First-principles data

At the ωB97X-D3(BJ) level, the transition state for the gas-phase protolysis reaction GeH4 + CH3C(O)OH → GeH3OC(CH3)(O) + H2 (along the singlet reaction coordinate) shows a H-H distance (forming bond) of 0.95 Å and a H-H Mayer bond order (forming bond) of 0.52.

According to ωB97X-D3(BJ), the transition state for the gas-phase protolysis reaction SiH(CH3)3 + CH3CH2OH → Si(CH3)3(OCH2CH3) + H2 (along the singlet reaction coordinate) has a H-H distance (forming bond) of 1.20 Å and a H-H Mayer bond order (forming bond) of 0.34.